DFT results

At the PBEsol ΔSCF on r2SCAN+rVV10 geometries level, a surface Hf atom (bonded to 4 F and O, and to 2 O of the adsorbate; 0.3 Å above the adsorbate-free surface's top heavy atom) beside intact adsorbed Si(OEt)4 on HfO2(-111) (monoclinic, fluorinated, F coverage 18.3 nm⁻²) (areal coverage of 0.76 per square nanometer) (remark: its lab check passed, but had no case like this; the surface is metastable, as it has a lower form; its calibration, in a metal, may not carry over; a bond of the surface opens; less sure for a transition metal in a compound) shows a binding energy E_b of the hafnium 4f7/2 level with respect to the vacuum level of the surface without adsorbates (calibrated to one measured line) of 24.13 eV.
According to rev-vdW-DF2, the band of the rock of CH3 bonded to Si (mixed with the bend of OH bonded to Si; the highest in wavenumber of 3 such; 4 modes per cell) at the reacting site after the step O-H* + SiMe3(NMe2) → O-SiMe3* + HNMe2 on OH-terminated α-cristobalite SiO2(101) with 4.9 single Si-OH groups per nm² (in-plane cell area of 1.6 nm²) (remark: such values missed their lab check in r2SCAN+rVV10; the product may have lower forms) has an intensity-weighted mean harmonic frequency of 853 cm^-1.